DFT results

(110) β-CuPd surface
functional: r2SCAN meta-GGA
surface energy: 1.64 J/m²

LaIr3B2 in P6/mmm, (10-11) surface
functional: r²SCAN+rVV10
work function: 3.61 eV